Within PET-MAD-S 1.6 (machine-learned potential), Al4GaN5 (R3m) (+1.6% (0001) biaxial strain, out-of-plane dimension fixed) is found to have an energy relative to the unstrained structure of 8.168 meV per atom and a mean in-plane normal stress in the tension-positive convention of 7.552 GPa.
spinel cadmium indium oxide (Fd-3m) (+0.8% biaxial strain parallel to (001)) was studied in PET-MAD-S 1.6 (machine-learned potential), where its energy relative to the unstrained structure equals 0.696 meV per atom and its mean in-plane normal stress in the tension-positive convention equals 0.996 GPa.
In2AlNAs2 (Imm2) (+3.6% shear, axes [001] and [010]) was studied in PET-MAD-S 1.6 (machine-learned potential), where its energy relative to the unstrained structure equals 3.894 meV per atom and its σ_shear equals 1.576 GPa.
Within rigid-ion Morse (force field), tetragonal germanium oxide (+3.38% shear, axes [110] and [001]) is found to have an energy relative to the unstrained structure of 5.675 meV per atom and a σ_shear of 5.730 GPa.
Within PET-OMat-S (machine-learned potential), LaCeBr6 (P-6) (-1% strain applied along the [11-20] axis) is found to have an energy relative to the unstrained structure of 0.190 meV per atom and a uniaxial stress (tension positive) of -0.199 GPa.
RbLi4La (P6/mmm) (-3% strain along [0001], no Poisson relaxation) was studied in MACE-MPA-0 (machine-learned potential) (remark: doubtful: it relaxed to a cell whose proportions differ from the given one's by over 8%), where its energy relative to the unstrained structure equals 1.369 meV per atom and its uniaxial stress (tension positive) equals -0.389 GPa.
TaNbN2 (Imm2) (-1% biaxial strain in the (100) plane) was studied in PET-OMAD-S (machine-learned potential), where its energy relative to the unstrained structure equals 4.272 meV per atom and its mean in-plane normal stress in the tension-positive convention equals -6.660 GPa.
Ba2ZrTiO6 (P4/mmm) (-1.5% biaxial strain in the (110) plane, other dimensions held) was studied in rigid-ion Morse (force field), where its energy relative to the unstrained structure equals 8.122 meV per atom and its mean in-plane normal stress in the tension-positive convention equals -6.591 GPa.
Within SevenNet-l3i5 (machine-learned potential), PtPdSi (Pm) (+2.25% biaxial strain parallel to (001)) is found to have an energy relative to the unstrained structure of 6.699 meV per atom and a mean in-plane normal stress in the tension-positive convention of 3.059 GPa.
Al8C3Si3 (Cm) (+2% biaxial strain in the (001) plane, other dimensions held) was studied in PET-OMat-S (machine-learned potential), where its energy relative to the unstrained structure equals 8.325 meV per atom and its mean in-plane normal stress in the tension-positive convention equals 3.984 GPa.
Within DFT (PBEsol), IrSi (P213) (+1% uniaxial strain along [001]) is found to have an energy relative to the unstrained structure of 0.973 meV per atom and a uniaxial stress (tension positive) of 2.395 GPa.
MgCd2ZnO4 (P3m1) (-2.4% biaxial strain in the (10-10) plane) was studied in SevenNet-l3i5 (machine-learned potential), where its energy relative to the unstrained structure equals 7.163 meV per atom and its mean in-plane normal stress in the tension-positive convention equals -3.221 GPa.
Within PET-OMAD-S (machine-learned potential), HfTi3 (P4/mmm) (+6.75% shear strain between [110] and [001]) is found to have an energy relative to the unstrained structure of 11.72 meV per atom and a σ_shear of 3.147 GPa.
Within PET-MAD-S 1.6 (machine-learned potential), CsKNO8I (I-4m2) (-1.2% strain applied along the [110] axis) is found to have an energy relative to the unstrained structure of 0.102 meV per atom and a uniaxial stress (tension positive) of -0.210 GPa.
Within PET-MAD-S 1.6+D3(BJ) (machine-learned potential), magnesium methanide (Mg2C) (Fm-3m) (-2.4% strain applied along the [001] axis) is found to have an energy relative to the unstrained structure of 7.059 meV per atom and a uniaxial stress (tension positive) of -7.287 GPa.
Nb2CN (P-3m1) (+1% biaxial strain parallel to (0001)) was studied in PET-OMat-S (machine-learned potential), where its energy relative to the unstrained structure equals 3.925 meV per atom and its mean in-plane normal stress in the tension-positive convention equals 5.548 GPa.
NaCuO (I4/mmm) (-3.6% (001) biaxial strain, out-of-plane dimension fixed) was studied in RPBE, where its energy relative to the unstrained structure equals 16.83 meV per atom and its mean in-plane normal stress in the tension-positive convention equals -4.936 GPa.
SiGe (Pmm2) (+2.4% biaxial strain parallel to (001)) was studied in DFT (PBE), where its energy relative to the unstrained structure equals 10.46 meV per atom and its mean in-plane normal stress in the tension-positive convention equals 3.137 GPa.
Within DFT-LDA, β-carborundum (-2.4% strain applied along the [001] axis) is found to have an energy relative to the unstrained structure of 5.989 meV per atom and a uniaxial stress (tension positive) of -7.541 GPa.
CoNi3Si8 (C2/m) (+2% biaxial strain parallel to (100)) was studied in GFN1-xTB (tight binding), where its energy relative to the unstrained structure equals 5.433 meV per atom and its mean in-plane normal stress in the tension-positive convention equals 2.904 GPa.
CdZnSeTe (Pmm2) (+2% biaxial strain in the (001) plane) was studied in DFT-LDA, where its energy relative to the unstrained structure equals 3.665 meV per atom and its mean in-plane normal stress in the tension-positive convention equals 1.123 GPa.
Within DFT (PBEsol), Li2HgGeO4 (C2221) (+3% strain along [010], no Poisson relaxation) is found to have an energy relative to the unstrained structure of 3.874 meV per atom and a uniaxial stress (tension positive) of 3.334 GPa.
Cd2SeTe (R3m) (-3% biaxial strain parallel to (0001)) was studied in bond-order (force field), where its energy relative to the unstrained structure equals 11.86 meV per atom and its mean in-plane normal stress in the tension-positive convention equals -2.250 GPa.
Within PET-MAD-S 1.6 (machine-learned potential), δ′-Ti2N (I41/amd) (-1.6% biaxial strain in the (001) plane) is found to have an energy relative to the unstrained structure of 8.452 meV per atom and a mean in-plane normal stress in the tension-positive convention of -6.970 GPa.
AgAl3 (C2/m) (-1.6% biaxial strain in the (001) plane) was studied in EAM (force field), where its energy relative to the unstrained structure equals 3.893 meV per atom and its mean in-plane normal stress in the tension-positive convention equals -2.383 GPa.
lanthanum copper oxyselenide (LaCuOSe) (P4/nmm) (-1.6% biaxial strain parallel to (001)) was studied in MACE-MPA-0+D3(BJ) (machine-learned potential), where its energy relative to the unstrained structure equals 3.951 meV per atom and its mean in-plane normal stress in the tension-positive convention equals -2.330 GPa.
Sn3GeS2Se6 (P-3m1) (+1.6% biaxial strain in the (0001) plane) was studied in PET-OMat-S+D3(BJ) (machine-learned potential), where its energy relative to the unstrained structure equals 2.762 meV per atom and its mean in-plane normal stress in the tension-positive convention equals 1.168 GPa.
K2CaC2O6 (R-3m) (-1% biaxial strain parallel to (0001)) was studied in PET-OMAD-S (machine-learned potential), where its energy relative to the unstrained structure equals 1.165 meV per atom and its mean in-plane normal stress in the tension-positive convention equals -1.398 GPa.
Within rigid-ion Morse (force field), MgZn3O4 (P3m1) (-2% uniaxial strain along [0001]) is found to have an energy relative to the unstrained structure of 1.065 meV per atom and a uniaxial stress (tension positive) of -1.327 GPa.
W3MoO12 (P4mm) (+1.5% biaxial strain parallel to (001)) was studied in PET-MAD-S 1.6 (machine-learned potential), where its energy relative to the unstrained structure equals 7.293 meV per atom and its mean in-plane normal stress in the tension-positive convention equals 5.587 GPa.
Ge3SSeTe (Cm) (+2.4% uniaxial strain along [001]) was studied in DFT (PBE), where its energy relative to the unstrained structure equals 1.150 meV per atom and its uniaxial stress (tension positive) equals 0.622 GPa.
Within HSE06 hybrid DFT, tetragonal perovskite lead titanium oxide (-3.6% (110) biaxial strain, out-of-plane dimension fixed) (remark: doubtful: it includes the strain energy of another functional's geometry) is found to have an energy relative to the unstrained structure of 7.770 meV per atom.